First-principles data

crystal  functional  remark  H(products) − H(reactants) at 298 K [kJ mol⁻¹]
SiHCl<sub>3</sub> + Zn(C<sub>2</sub>H<sub>5</sub>)<sub>2</sub> → SiCl<sub>3</sub>CH<sub>2</sub>CH<sub>3</sub> + ZnH(C<sub>2</sub>H<sub>5</sub>) (gas-phase ligand exchange)  PW6B95-D3(BJ)//ωB97X-D3(BJ)  not checked against measurements  -46.2